DFT results

Compound  System  Theory  Remark  Principal ¹⁷⁷Hf hyperfine value (smallest in size) [MHz]  Principal ¹⁷⁷Hf hyperfine value (middle in size) [MHz]  Principal ¹⁷⁷Hf hyperfine value (largest in size) [MHz]
m-HfO₂  Zr_Hf–Ca_Hf complex, charge -1, spin 1/2, about C1 symmetry, nucleus: Hf with 7 O at 2.03 to 2.27 Å, 3.99 Å from the atom with the most spin  HSE06  this charge is never the stable one; the isotropic part lacks core polarization  4.84  4.95  15.0